Formula & Space group & Functional & Remark & Net magnetic moment [μB/atom] \\
\hline
Sc2RuFeO6 (scandium ruthenium iron oxide) & R3, rhombohedral & DFT (PBE) & doubtful: the cells may be in different spin or electronic states, so their differences needn't come from the stated change & 0.4 \\